Calculated properties

Within r2SCAN, Se_As substitutional defect at a 30° Shockley partial with As core in GaAs (gallium monoarsenide) (F-43m, cubic) (Burgers vector 1/6⟨112⟩, line along ⟨110⟩, glide plane (111), core structure: glide set, with its core atoms paired along the line, one defect per 16.0 Å of line) is found to have a distance from Se to its nearest atom (at the core, charge -1) of 2.43 Å, a Löwdin charge of Se (at the core, charge -1) of -0.11 e, a distance of its best site from the core's centre (charge -1) of 1.0 Å and an excess Voronoi volume of its best site in the clean core (charge -1) of 5.3 %.